Calculated properties

DFT-PBEsol run on (100) Mn2Sb surface (space group P4/nmm, #129), 9.7 Å film (remark: not the ground state) finished: net magnetic moment μ = 1.99 Bohr magnetons per atom
DFT (LDA) run on Bi2Te2S (space group R-3m, #166), two-dimensional structure, 1 layer finished: valence band maximum below the vacuum level = 5.60 eV
DFT-PBEsol run on InAlN2 (space group P3m1), (11-20) surface, 8.3 Å film finished: γ_surf = 1.51 J/m2
DFT (LDA) run on (100) Pd2HgCoO4 surface (space group C2/m, #12), 17.7 Å film finished: mean nearest-neighbour (NN) spacing = 1.934 Å, film thickness t from the outermost nuclear positions = 16.90 Å, smallest interatomic separation = 1.813 Å